Simulation summary

| Formula | Space group | Method | Hole mass (harmonic mean over directions) [m_e] |
|---|---|---|---|
| CaMg2CdTeSe3 | Immm | DFT-HSE06 | 0.488 |